crystal & theory & remark & result \\
\hline
amorphous Fe$_{59}$Co$_{23}$Al$_6$B$_{12}$ & r2SCAN & a learned potential made the glass & harmonic specific heat at 100 K 0.239 J/g·K; harmonic specific heat at 150 K 0.336 J/g·K; harmonic specific heat at 200 K 0.392 J/g·K; harmonic specific heat at 250 K 0.425 J/g·K; harmonic specific heat at 300 K 0.446 J/g·K; harmonic specific heat at 400 K 0.470 J/g·K \\
amorphous 42.9Al$_2$O$_3$·57.1BaO & r2SCAN+rVV10 & a learned potential made the glass & harmonic specific heat at 100 K 0.209 J/g·K; harmonic specific heat at 150 K 0.293 J/g·K; harmonic specific heat at 200 K 0.360 J/g·K; harmonic specific heat at 250 K 0.413 J/g·K; harmonic specific heat at 300 K 0.454 J/g·K; harmonic specific heat at 400 K 0.510 J/g·K \\
amorphous 37In$_2$O$_3$·32.9SnO$_2$·19.2ZnO·11SiO$_2$ & r2SCAN+rVV10 & a learned potential made the glass & harmonic specific heat at 100 K 0.173 J/g·K; harmonic specific heat at 150 K 0.251 J/g·K; harmonic specific heat at 200 K 0.312 J/g·K; harmonic specific heat at 250 K 0.356 J/g·K; harmonic specific heat at 300 K 0.389 J/g·K; harmonic specific heat at 400 K 0.431 J/g·K \\
amorphous Ge32As28Se40 & r2SCAN+rVV10 & a learned potential made the glass & harmonic specific heat at 100 K 0.220 J/g·K; harmonic specific heat at 150 K 0.268 J/g·K; harmonic specific heat at 200 K 0.291 J/g·K; harmonic specific heat at 250 K 0.304 J/g·K; harmonic specific heat at 300 K 0.311 J/g·K; harmonic specific heat at 400 K 0.319 J/g·K \\
amorphous Ta93Ti7 oxide & r2SCAN+rVV10 & a learned potential made the glass & harmonic specific heat at 500 K 0.359 J/g·K; harmonic specific heat at 600 K 0.373 J/g·K \\
amorphous Ge49Sb15S36 & r2SCAN+rVV10 & a learned potential made the glass & harmonic specific heat at 100 K 0.235 J/g·K; harmonic specific heat at 150 K 0.294 J/g·K; harmonic specific heat at 200 K 0.325 J/g·K; harmonic specific heat at 250 K 0.343 J/g·K; harmonic specific heat at 300 K 0.354 J/g·K; harmonic specific heat at 400 K 0.365 J/g·K \\
amorphous Co$_{55}$Cr$_{22}$B$_{23}$ & r2SCAN & a learned potential made the glass & harmonic specific heat at 100 K 0.225 J/g·K; harmonic specific heat at 150 K 0.327 J/g·K; harmonic specific heat at 200 K 0.390 J/g·K; harmonic specific heat at 250 K 0.430 J/g·K; harmonic specific heat at 300 K 0.457 J/g·K; harmonic specific heat at 400 K 0.488 J/g·K \\
amorphous Si$_{17}$C$_{62}$H$_{21}$ (2.788 g/cc) & r2SCAN+rVV10 & a learned potential made the glass; the glass is under strong stress & harmonic specific heat at 100 K 0.144 J/g·K; harmonic specific heat at 150 K 0.298 J/g·K; harmonic specific heat at 200 K 0.459 J/g·K; harmonic specific heat at 250 K 0.616 J/g·K; harmonic specific heat at 300 K 0.764 J/g·K; harmonic specific heat at 400 K 1.02 J/g·K \\
amorphous Si$_{11}$Te$_{89}$ & r2SCAN+rVV10 & a learned potential made the glass & harmonic specific heat at 500 K 0.211 J/g·K; harmonic specific heat at 600 K 0.212 J/g·K \\
amorphous Al$_{0.76}$Zr$_{0.24}$O$_{0.81}$N$_{0.54}$ & r2SCAN+rVV10 & a learned potential made the glass & harmonic specific heat at 100 K 0.187 J/g·K; harmonic specific heat at 150 K 0.324 J/g·K; harmonic specific heat at 200 K 0.445 J/g·K; harmonic specific heat at 250 K 0.543 J/g·K; harmonic specific heat at 300 K 0.620 J/g·K; harmonic specific heat at 400 K 0.724 J/g·K \\
amorphous Ge$_{38}$As$_{32}$S$_{30}$ & r2SCAN+rVV10 & a learned potential made the glass & harmonic specific heat at 100 K 0.245 J/g·K; harmonic specific heat at 150 K 0.310 J/g·K; harmonic specific heat at 200 K 0.345 J/g·K; harmonic specific heat at 250 K 0.365 J/g·K; harmonic specific heat at 300 K 0.377 J/g·K; harmonic specific heat at 400 K 0.390 J/g·K \\
amorphous 66ZrO$_2$·8.2TiO$_2$·3.1Nb$_2$O$_5$·22.7TeO$_2$ & r2SCAN+rVV10 & a learned potential made the glass & harmonic specific heat at 500 K 0.527 J/g·K; harmonic specific heat at 600 K 0.544 J/g·K \\
amorphous Ge$_{27}$As$_{19}$Te$_{54}$ & r2SCAN+rVV10 & a learned potential made the glass & harmonic specific heat at 500 K 0.240 J/g·K; harmonic specific heat at 600 K 0.241 J/g·K \\
amorphous Hf$_{0.64}$Sr$_{0.22}$Sc$_{0.14}$O$_{1.286}$N$_{0.282}$ & r2SCAN+rVV10 & a learned potential made the glass & harmonic specific heat at 500 K 0.352 J/g·K; harmonic specific heat at 600 K 0.363 J/g·K \\
amorphous La46Hf31Al23 oxide & r2SCAN+rVV10 & a learned potential made the glass & harmonic specific heat at 500 K 0.393 J/g·K; harmonic specific heat at 600 K 0.405 J/g·K \\
amorphous Ga$_{20}$Ge$_{25}$As$_6$Se$_{49}$ & r2SCAN+rVV10 & a learned potential made the glass & harmonic specific heat at 100 K 0.225 J/g·K; harmonic specific heat at 150 K 0.272 J/g·K; harmonic specific heat at 200 K 0.295 J/g·K; harmonic specific heat at 250 K 0.307 J/g·K; harmonic specific heat at 300 K 0.314 J/g·K; harmonic specific heat at 400 K 0.321 J/g·K \\
amorphous Co$_{58}$Fe$_5$B$_{12}$P$_{25}$ & r2SCAN & a learned potential made the glass & harmonic specific heat at 100 K 0.220 J/g·K; harmonic specific heat at 150 K 0.325 J/g·K; harmonic specific heat at 200 K 0.391 J/g·K; harmonic specific heat at 250 K 0.434 J/g·K; harmonic specific heat at 300 K 0.461 J/g·K; harmonic specific heat at 400 K 0.493 J/g·K \\
amorphous Si$_{10}$Te$_{90}$ & r2SCAN+rVV10 & a learned potential made the glass & harmonic specific heat at 500 K 0.209 J/g·K; harmonic specific heat at 600 K 0.210 J/g·K \\
amorphous 83.5Al$_2$O$_3$·16.5SiO$_2$ & r2SCAN+rVV10 & a learned potential made the glass & harmonic specific heat at 500 K 1.01 J/g·K; harmonic specific heat at 600 K 1.07 J/g·K \\
amorphous Sb19Ge8S55Te18 & r2SCAN+rVV10 & a learned potential made the glass & harmonic specific heat at 100 K 0.223 J/g·K; harmonic specific heat at 150 K 0.274 J/g·K; harmonic specific heat at 200 K 0.303 J/g·K; harmonic specific heat at 250 K 0.320 J/g·K; harmonic specific heat at 300 K 0.331 J/g·K; harmonic specific heat at 400 K 0.342 J/g·K \\
amorphous Co$_{59}$Fe$_{28}$Y$_{13}$ & r2SCAN & a learned potential made the glass & harmonic specific heat at 500 K 0.392 J/g·K; harmonic specific heat at 600 K 0.395 J/g·K \\
amorphous Si55Y40B5 oxide & r2SCAN+rVV10 & a learned potential made the glass & harmonic specific heat at 500 K 0.715 J/g·K; harmonic specific heat at 600 K 0.753 J/g·K \\
amorphous 48.7Al$_2$O$_3$·19.3B$_2$O$_3$·31.9SiO$_2$ & r2SCAN+rVV10 & a learned potential made the glass & harmonic specific heat at 100 K 0.259 J/g·K; harmonic specific heat at 150 K 0.426 J/g·K; harmonic specific heat at 200 K 0.572 J/g·K; harmonic specific heat at 250 K 0.695 J/g·K; harmonic specific heat at 300 K 0.796 J/g·K; harmonic specific heat at 400 K 0.945 J/g·K \\
amorphous Al38Nb30Mg18Hf14 oxide & r2SCAN+rVV10 & a learned potential made the glass & harmonic specific heat at 500 K 0.623 J/g·K; harmonic specific heat at 600 K 0.650 J/g·K \\